Formula & Space group & Theory & Calculated band gap [eV] \\
\hline
pyrite-type MgSe2 & Pa-3 & DD-PBE0 & 2.55 \\